First-principles data

## Cr2NbWN4 in P3m1, biaxially strained by -0.8% in the (0001) plane
r2SCAN meta-GGA results
V/N: 11.1 Å³ per atom

## copper(II) hexafluorozirconate in P-3
mBEEF results
remark: doubtful: it includes the strain energy of another functional's geometry
relative energy vs. R-3 ordering: 92.33 meV atom⁻¹

## CrNi6Sb in P4/mmm, +1.6% axial strain in the [110] direction
PBEsol+DMFT results
maximum PM-phase persistent d-shell moment: 2.578 μ_B
largest instantaneous d-shell magnetic moment: 3.099 μ_B

## K2CO3 in P21/m
DFT (PBEsol) results
CBM effective mass: 0.61 mₑ